Computed values

Formula, Symmetry, Case, Functional, Remark, Configuration-coordinate difference ΔQ between the q = +3 and q = +2 equilibrium geometries [amu^½ Å], Maximum atomic displacement between charge states +3 and +2 [Å]
anatase titanium dioxide, No. 141, "N_O, spin-polarized, total moment 2 μB at charge state +3 and 1 μB at charge state +2, not the lowest-energy structure but a metastable one at charge state +3", HISS, one charge is never the lowest (negative U), 4.80, 0.79